DFT results

At the r2SCAN+rVV10 on r2SCAN geometries level, cleavage through a sheet of Cu on Pt sites in the (111) plane of Pt (Fm-3m) (3.72 Cu per nm² or 1 per 4 primitive cells of the plane, neutral cell, cut between atomic planes 2.27 Å apart) (remark: the same calculation in r2SCAN missed its lab check) shows a change in the relaxed work of separation per Cu atom (its segregation energy from the crystal to the new surface, negative if it embrittles) of 0.38 eV and a relative change in the relaxed work of separation (from the pure crystal's) of 5.4 %.